Fe3Al2Si3 in P-1, (010) surface, no spin / r2SCAN+rVV10 / γ_surf 2.2 J/m2
Ni11Zn2O13 in Immm, no. 71, (011) facet / r2SCAN+U / γ_surf 1.3 J/m2
Ru4V3Si in R-3m, no. 166, (11-23) facet / DFT (r2SCAN) / γ_surf 2.7 J/m2
Ba3O2 in I41md, no. 109, (110) facet / DFT (r2SCAN) / γ_surf 0.3 J/m2
Ti8C3N2 in C2/m, (221) surface / DFT (r2SCAN) / γ_surf 2.0 J/m2
Al2PdTc in P4/mmm, no. 123, (311) facet / DFT (r2SCAN) / γ_surf 2.3 J/m2
KSb2Se4 in P-1, no. 2, (10-1) facet / r2SCAN+rVV10 / γ_surf 0.2 J/m2
CuPdS2 in P42/mmc, (103) surface / DFT (r2SCAN) / γ_surf 0.6 J/m2